Simulation summary

Within DFT (r2SCAN), RbCs$_{2}$I$_{3}$ [I4/mmm] is found to have a mass per unit volume of 3.59 g/cm³, an energy relative to competing phases of 10 meV per atom and an E$_{coh}$ of 2.73 eV per atom.

NiCoMnSc [F$\bar{4}$3m] was studied in DFT (r2SCAN), where its mass per unit volume equals 6.53 g/cm³, its E$_{coh}$ equals 4.49 eV per atom and its DOS at the Fermi level equals 0.281 per eV per atom.

trinickel diborate kotoite was studied in r²SCAN+U, where its mass per unit volume equals 4.86 g/cm³ and its energy relative to competing phases equals -11 meV per atom.

TiBN [Cmcm] was studied in DFT (r2SCAN), where its mass per unit volume equals 4.75 g/cm³, its E$_{coh}$ equals 6.43 eV per atom and its DOS at the Fermi level equals 0.23 per eV per atom.

SrBaSi$_{2}$O$_{6}$ [C2/c] was studied in DFT (r2SCAN), where its mass per unit volume equals 4.35 g/cm³, its energy relative to competing phases equals 58 meV per atom and its E$_{coh}$ equals 6.22 eV per atom.

When HfS3 (P21/m) is measured, the density is 5.7 g/cm³. Within r²SCAN+D4, hafnium trisulphide (HfS$_{3}$) [P2$_{1}$/m] is found to have a mass per unit volume of 5.52 g/cm³ and an energy relative to competing phases of -32 meV per atom.

Within DFT (r2SCAN), Mo$_{3}$K$_{2}$Se$_{7}$ [P321] is found to have a mass per unit volume of 4.85 g/cm³, an energy relative to competing phases of 46 meV per atom and an E$_{coh}$ of 3.86 eV per atom.

iron trigallide (FeGa$_{3}$) [P4$_{2}$/mnm] was studied in DFT-PBE, where its mass per unit volume equals 6.82 g/cm³, its energy relative to competing phases equals -98 meV per atom and its E$_{coh}$ equals 3.43 eV per atom.

Within r²SCAN+rVV10, Pa1 S3 Tl1 [Pnma, orthorhombic] is found to have a mass per unit volume of 6.50 g/cm³, an energy relative to competing phases of -6 meV per atom and an E$_{coh}$ of 5.08 eV per atom.

Experiment gives HgBaS2 (Pmc21) a density of 5.92 g/cm³ (measured density). HgBaS$_{2}$ [Pmc2$_{1}$] was studied in DFT-PBE, where its mass per unit volume equals 5.77 g/cm³, its energy relative to competing phases equals -35 meV per atom and its E$_{coh}$ equals 3.24 eV per atom.

Measurements on CrI2 (monoclinic, C2/m) find a density of 5.196 g/cm³. Measurements on CrI2 (phase not stated) find a cohesive energy of 2.65 eV per atom (heats of formation). Within r²SCAN+rVV10, chromous iodide (CrI$_{2}$) [Immm] is found to have a mass per unit volume of 4.38 g/cm³, an energy relative to competing phases of 104 meV per atom and an E$_{coh}$ of 2.71 eV per atom.

Within r²SCAN+rVV10, AgTe$_{2}$I [P2$_{1}$/c] is found to have a mass per unit volume of 6.07 g/cm³, an energy relative to competing phases of -7 meV per atom and an E$_{coh}$ of 2.56 eV per atom.

chlorothiodithiazyl chloride (N$_{2}$S$_{3}$Cl$_{2}$) [P1] was studied in r²SCAN+D4, where its mass per unit volume equals 1.97 g/cm³ and its energy relative to competing phases equals 333 meV per atom.

When NbOCl3 (P42/mnm) is measured, the density is 3.05 g/cm³. niobium oxide trichloride (NbOCl$_{3}$) [P$\bar{4}$2$_{1}$m] (without spin polarization) was studied in r²SCAN+rVV10, where its mass per unit volume equals 3.14 g/cm³ and its E$_{coh}$ equals 4.69 eV per atom.

Within DFT-PBE, NiPrGe [Pnma] is found to have a mass per unit volume of 7.66 g/cm³, an energy relative to competing phases of 39 meV per atom and a DOS at the Fermi level of 0.95 per eV per atom.

Within DFT (r2SCAN), OsZr$_{3}$ [I222] is found to have a mass per unit volume of 9.26 g/cm³, an energy relative to competing phases of 16 meV per atom, an E$_{coh}$ of 6.59 eV per atom and a DOS at the Fermi level of 1.17 per eV per atom.

RuCrGdB$_{6}$ [Imm2] was studied in DFT (r2SCAN), where its mass per unit volume equals 7.18 g/cm³, its E$_{coh}$ equals 6.15 eV per atom and its DOS at the Fermi level equals 0.33 per eV per atom.

chlorine(V) fluoride (ClF$_{5}$) [Cmc2$_{1}$] was studied in DFT (r2SCAN), where its mass per unit volume equals 2.48 g/cm³, its energy relative to competing phases equals -202 meV per atom and its E$_{coh}$ equals 1.61 eV per atom.

Within r²SCAN+rVV10, Pb$_{4}$AuCs$_{3}$ [Pmmn] is found to have a mass per unit volume of 6.78 g/cm³, an energy relative to competing phases of -19 meV per atom and an E$_{coh}$ of 2.69 eV per atom.

CsBaBi [P4/nmm] was studied in DFT (r2SCAN), where its mass per unit volume equals 4.76 g/cm³, its energy relative to competing phases equals 32 meV per atom and its E$_{coh}$ equals 2.56 eV per atom.

Within DFT (r2SCAN), Tl$_{3}$SeF [P2$_{1}$/m] is found to have a mass per unit volume of 8.25 g/cm³, an energy relative to competing phases of 28 meV per atom and an E$_{coh}$ of 2.93 eV per atom.

FePtSb [F-43m] was studied in DFT (r2SCAN), where its mass per unit volume equals 10.63 g/cm³, its energy relative to competing phases equals 163 meV per atom and its E$_{coh}$ equals 4.53 eV per atom.

ScCoAc$_{2}$O$_{6}$ [R$\bar{3}$] (without spin polarization) was studied in r²SCAN+U, where its mass per unit volume equals 8.68 g/cm³.

Within DFT (r2SCAN), LaNi5P3 [Cmcm] is found to have a mass per unit volume of 7.25 g/cm³, an energy relative to competing phases of -77 meV per atom, an E$_{coh}$ of 5.01 eV per atom and a DOS at the Fermi level of 0.64 per eV per atom.

ScNaTe$_{2}$ [R$\bar{3}$m] was studied in r²SCAN+rVV10, where its mass per unit volume equals 4.72 g/cm³, its energy relative to competing phases equals -95 meV per atom and its E$_{coh}$ equals 4.00 eV per atom.

Measurements on LiFe5O8 (inverse spinel) find a density of 4.752 g/cm³. lithium pentaferrite (LiFe$_{5}$O$_{8}$) [F$\bar{4}$3m] was studied in DFT (r2SCAN), where its mass per unit volume equals 4.70 g/cm³, its energy relative to competing phases equals 75 meV per atom and its E$_{coh}$ equals 5.10 eV per atom.

Within DFT (r2SCAN), barium cuprate (BaCuO$_{2}$) [Cmcm] is found to have a mass per unit volume of 5.97 g/cm³, an energy relative to competing phases of -7 meV per atom and an E$_{coh}$ of 4.75 eV per atom.

Within DFT (r2SCAN), InSnBi7 [R-3m] is found to have a mass per unit volume of 8.45 g/cm³, an energy relative to competing phases of 58 meV per atom, an E$_{coh}$ of 2.37 eV per atom and a DOS at the Fermi level of 0.25 per eV per atom.

Within r²SCAN+rVV10, CuGd$_{2}$O$_{2}$N [Immm] is found to have a mass per unit volume of 8.07 g/cm³, an energy relative to competing phases of 114 meV per atom and an E$_{coh}$ of 6.27 eV per atom.

Be$_{3}$SrO$_{4}$ [P$\bar{6}$2c] was studied in DFT (r2SCAN), where its mass per unit volume equals 3.65 g/cm³ and its E$_{coh}$ equals 6.06 eV per atom.

Within DFT (r2SCAN), LaCsO$_{2}$ [P6$_{3}$/mmc] is found to have a mass per unit volume of 5.96 g/cm³, an energy relative to competing phases of -75 meV per atom and an E$_{coh}$ of 5.37 eV per atom.

RhMnO$_{3}$ [C2] was studied in r²SCAN+U, where its mass per unit volume equals 6.52 g/cm³, its energy relative to competing phases equals 35 meV per atom and its DOS at the Fermi level equals 0.05 per eV per atom.